rev-vdW-DF2 gives CCHCCHCC adsorbed on Ru(10-15) a net Bader charge of the adsorbate of -1.50 e, an adsorbate-induced work function change, one adsorbate per 1.35 nm² of -0.23 eV and a maximum harmonic vibrational wavenumber of the adsorbate of 2999 cm^-1.